Simulation summary

When the reaction CH2C* → CH2* + C* on Si-terminated HfSi(210) (axes b < c < a) is calculated with r²SCAN+rVV10//rev-vdW-DF2 (remark: not checked against measurements; the surface itself rearranges), the surface reaction energy ΔE, each adsorbate in its own cell is 0.85 eV. We ran RPBE on the (121) twin interface in TiSi<sub>2</sub> (C54 structure) (with a the shortest axis and c the longest) (remark: not checked against measurements) and found that its interfacial work of separation is 2.10 J m-2. When a free pair of neutral potassium and tungsten atoms (lowest electronic state found, spin-unrestricted) is calculated with scalar-relativistic r²SCAN, the excess of α over β electrons at an interatomic distance of 0.7 Å is 1, the excess of α over β electrons at an interatomic distance of 0.8 Å is 1, the excess of α over β electrons at an interatomic distance of 0.9 Å is 3, the excess of α over β electrons at an interatomic distance of 1 Å is 1, the excess of α over β electrons at an interatomic distance of 1.1 Å is 1 and the excess of α over β electrons at an interatomic distance of 1.2 Å is 3. We ran r²SCAN+rVV10 on Ce-doped antipolar orthorhombic Pbca HfO<sub>2</sub> with 12.5% of the cation sites occupied by Ce (stress-free, one quasi-random Hf28Ce4O64 cell) (remark: not checked against measurements) and found that its theoretical bandgap (counting any defect levels) is 2.4 eV. When the reaction Si-O + NH3 → Si-NH2 + H-O of one molecule with one Si-O bond in amorphous SiO<sub>2</sub> structure of typical density obtained via bond-switching moves (at one 1.63 Å bond picked for a low transition state, with the attacked Si bonded to 4 O, and the leaving O to 2 Si at an angle of 133° to the bond, in the product) is calculated with r²SCAN+rVV10 (remark: the glass is a bond-switching model), the Si···O separation of the attacked centre and the leaving atom is 3.40 Å, the separation between the Si under attack and the incoming molecule's N is 1.68 Å, the separation between the incoming molecule's N and the transferred H is 2.51 Å and the d(O_leaving–H_transferred) is 0.97 Å. We ran r²SCAN-D4//ωB97X-D3(BJ) on the gas-phase dissociative electron attachment e⁻ + AlMe2Ph → AlMePh + CH3⁻ (remark: not checked against measurements) and found that its thermodynamic energy threshold E<sub>thr</sub> at 0 K is 3.43 eV. When AsH3 adsorbed on Si(100)-(2×1), with one Cl on each dimer atom (coverage 0.85 per nm², intact) is calculated with rev-vdW-DF2//r²SCAN+rVV10 (remark: not checked against measurements), the adsorption energy (negative if bound) is -0.13 eV. When the reaction O-InMe(dmp)* + H2O → O-In(OH)(dmp)* + CH4 (co-reactant's ligand exchange; following O-H* + InMe2(dmp) → O-InMe(dmp)* + CH4; the grafted In is bonded to two O of the surface; dmp = 3-dimethylaminopropyl) on amorphous InGaZnO<sub>4</sub> with a surface OH density of 6.9 nm⁻² (1.16 nm² cell) is calculated with transition-state theory on rev-vdW-DF2//r²SCAN+rVV10 (remark: r2SCAN+rVV10 missed its lab check on barriers; one patch of a glass that a learned potential made; the barrier may be largely the molecule's release from another site), the common logarithm of the rate coefficient in s⁻¹ for reaction from the adsorbed state at T = 300 °C is 2.2 and the common logarithm of the rate coefficient in s⁻¹ for reaction from the adsorbed state at T = 400 °C is 3.9. When one added water molecule (whole or as two hydroxyls) in amorphous In-Ga oxide (In:Ga = 2:1) (at a site beside a void where it rests at charge 0 as two hydroxyls, with O bonded to Ga at 2.00 Å, In at 2.18 Å, In at 2.24 Å, and O bonded to In at 2.27 Å, In at 2.27 Å, In at 2.39 Å) is calculated with HISS (remark: a learned potential made the glass; not checked against measurements, and a related check on crystals missed; one site in one model), the E(2 OH) − E(intact molecule) is -1.39 eV. When a Ga atom (bonded to 4 O; 2.62 Å from the defect) at interstitial H (charge +1; as a hydroxyl; nearest metals Zn at 2.4 Å, Zn at 2.5 Å, In at 2.5 Å, Zn at 2.5 Å and Ga at 2.6 Å) in amorphous In-Ga-Zn oxide (In:Ga:Zn = 5:1:6) is calculated with DFT (r2SCAN) (remark: such values missed their lab check; a learned potential made the glass), the ⁷¹Ga C_Q is 16.2 MHz and the quadrupolar asymmetry parameter η<sub>Q</sub> is 0.26. When gaseous Mo(O2CH)3 (name: tris(formato)molybdenum) is calculated with ωB97M-V without VV10//ωB97X-D3(BJ), the magnitude of the dipole moment is 0.00 D. When the reaction Hf(NMe2)4 → Hf(NMe2)3* + NMe2* (Hf(NMe2)4 = tetrakis(dimethylamido)hafnium) at a full inhibitor layer of butanal (bound by butanal → C4H7O* + ½ H2; 5.9 per nm²) on bare molybdenum(110) (1.54 nm² cell, gas at 10 Pa) is calculated with transition-state theory on optB88-vdW//r²SCAN+rVV10 (remark: not checked against measurements; from a constrained structure, not a true saddle; with estimated vibrations), the log10[k(250 °C)/s⁻¹] for the adsorbed precursor state reacting is -46.5. When an unsupported (111) thin film of fluorite-structured CeO<sub>2</sub> (Fm-3m) with 3 cation layers (bare) is calculated with r²SCAN+rVV10 (remark: not checked against measurements), the layer-averaged cation Bader charge (cation layer 1 from the surface, mean of top and bottom) is 2.37 e and the layer-averaged cation Bader charge (cation layer 2 from the surface, mean of top and bottom) is 2.39 e. When the reaction Hf(NMe2)4 → C8H23HfN4* + H* (by C-H scission; Hf(NMe2)4 = tetrakis(dimethylamido)hafnium) at a full inhibitor layer of 1,2,4-triazole (bound by triazole → C2H3N3*; 3.8 per nm²) on bare ruthenium(0001) (1.57 nm² cell) is calculated with rev-vdW-DF2//r²SCAN+rVV10 (remark: not checked against measurements), the transition-state energy referenced to the reactants at infinite separation is -0.13 eV, the activation barrier relative to the adsorbed state is 0.63 eV, the inhibitor-induced shift in transition-state energy (inhibited minus uninhibited surface, each at its best site) is 2.71 eV and the reaction energy to the adsorbed products, relative to the separated reactants is -0.32 eV. We ran PBE0-D3(BJ)/SMD//B3LYP-D4 on the aqueous cleavage of the Si-Br bond of Si(SiH3)3-Br (a cluster model of silicon after a halogen's etch) by OH⁻ (3 further explicit waters, etchant at 1 mol/L, direct path with no adduct) (remark: this method missed its lab check; the change with temperature is unreliable; rough, as its top isn't a saddle) and found that its log10 of the reaction rate per bond in 1/s from the Eyring equation at 80 °C with 1 M etchant is 4.7. When an intermediate complex in the ligand exchange MoCl<sub>5</sub> + BH<sub>3</sub> → MoHCl<sub>4</sub> + BH<sub>2</sub>Cl in the gas phase (doublet, with both the old and the new bonds) is calculated with ωB97M-V//ωB97X-D3(BJ) (remark: not checked against measurements), the enthalpy relative to the separated reactants at 298 K is -83.9 kJ/mol. When Pca2₁ ZrO<sub>2</sub> with 6.25% Gd on cation sites, compensated by vacancies on 1.56% of O sites ((111) film at -1% biaxial strain, one quasi-random Zr30Gd2O63 cell, single domain, axis 1 the long one and 3 along the polarization as counted from fluorite) is calculated with r²SCAN+rVV10, the clamped-ion elastic constant C33 is 431 GPa. We ran HSE06+rVV10 on r²SCAN+rVV10 geometries on an In adatom on suspended graphene with a V<sub>4</sub> vacancy (a C atom plus its three nearest neighbours) (remark: the same calculation in r2SCAN+rVV10 missed its lab check) and found that its E<sub>b</sub> at the lowest-energy site, relative to the free atom (positive = bound) is 2.54 eV and its energy of the lowest-energy site referenced to the adatom on the pristine sheet is -1.60 eV. We ran DFT (r2SCAN) on InGaZnO<sub>4</sub> (R3m) doped with antimony to 7.7×10²⁰ atoms/cm³ (6.25% of the gallium sites) (crystal with Ga and Zn in separate layers, periodic array of neutral dopants, at the undoped r2SCAN lattice, no spin-orbit coupling) (remark: not checked against measurements) and found that its doped-to-undoped conduction band velocity ratio at the filling level for one electron per dopant, corrected for supercell band folding is 0.90, its spectral weight retained by the unfolded CB at the energy that one electron per dopant would fill it to is 76 %, its fraction of conduction-band weight on antimony at the level one electron per dopant would fill to is 4.0 % and its percentage contribution of the replaced atom to the undoped conduction band, at the level it would fill to if each dopant gave one electron is 1.0 %. When the reaction SiH2OH* → SiHOH* + H* on Si-terminated hexagonal MoSi2(10-11) is calculated with harmonic transition-state theory on rev-vdW-DF2 (remark: this method missed its lab check on barriers; no saddle was found on the path), the log10 k<sub>b</sub> (s⁻¹ per site, unit coverages) at 300 °C is 8.6. We ran DFT (r2SCAN) on an O atom (bonded to 4 Zn; 3.86 Å from the defect) at interstitial H (charge -1; as a hydroxyl; nearest metals Zn at 2.4 Å, Zn at 2.4 Å, In at 2.6 Å, Zn at 2.7 Å and Zn at 2.7 Å) in amorphous In-Ga-Zn-O (In:Ga:Zn = 1:3:6) (remark: not checked against measurements; a learned potential made the glass; metals trap two of the electrons, and in HSE06 such forms are almost never as stable as charge +1; without the cell's charged background, about 0.2 eV higher per unit of positive charge; with the core hole its sign may differ) and found that its initial-state O 1s core-level binding energy shift relative to the O average in the defect-free film is -0.20 eV and its initial-state contribution to the O 1s binding energy shift, referenced to the same atom with no defect present is -0.02 eV. When the gas-phase dissociation Si(CF3)Cl2⁻ → Si(CF3)Cl + Cl⁻ is calculated with ωB97M-V//ωB97X-D3(BJ) (remark: not checked against measurements), the 0 K dissociation energy is 2.69 eV. We ran r²SCAN+SOC + Boltzmann transport with a constant mean free path on CsCl-type CdAg (r2SCAN structure) (remark: not checked against measurements; the lattice has imaginary phonons at 295 K in one or more functionals) and found that its [ρ(B) − ρ(0)]/ρ(0) (orbital, B ⊥ J, mean of three axes, Bλ = 100 T nm) is 0.76 %, its [ρ(B) − ρ(0)]/ρ(0) (orbital, B ⊥ J, mean of three axes, Bλ = 1000 T nm) is 18 %, its longitudinal orbital MR (three-axis average, field × mean free path = 100 T nm) is 0.18 % and its longitudinal orbital MR (three-axis average, field × mean free path = 1000 T nm) is 6.7 %. We ran RPBE on rescaled rev-vdW-DF2 geometries on I in place of one Si atom 0.4 Å below the Si-terminated NbSi2(10-12) surface (I relaxes off the site) (remark: the same calculation in rev-vdW-DF2 missed its lab check on pure metals) and found that its incorporation energy of I in place of Si (I supplied by gaseous HI minus ½ H<sub>2</sub>, displaced atom going to crystalline Si) is -0.75 eV and its seg. energy (ref. like site at depth 4.1 Å, negative favors this site) is -4.45 eV.